HSE06 on r²SCAN geometries predicts that an O atom (bonded to 3 In and 1 Zn; to 2 In and 2 Zn without the defect; 2.83 Å from the defect) at an O vacancy holding one H (charge -1; as H on metal; the missing O was bonded to 2 In and 1 Zn; nearest metals In at 1.9 Å, In at 2.0 Å, In at 2.6 Å, Ga at 3.2 Å and Ga at 3.3 Å) in a-InGaZnO4 cooled at a rate of 270 × 10¹² K/s (remark: such values missed their lab check; a learned potential made the glass; metals trap two of the electrons, and in HSE06 such forms are almost never as stable as charge +1; includes a lasting rearrangement of the glass) has a ¹⁷O quadrupole coupling constant (C_Q) of 4.00 MHz.